Computed values

DFT-r2SCAN gives CuZn in contact with β-Ga₂O₃(2̄01) a specific interface energy γi of 1.12 J m-2.

r²SCAN+rVV10 predicts that Cr₂AlC(101̄0) [P6₃/mmc] on top of SrCN₂(112̄0) [R3̄m] (remark: this method failed a lab check: work of separation) has an ideal work of separation (W_sep) of 0.76 J m-2.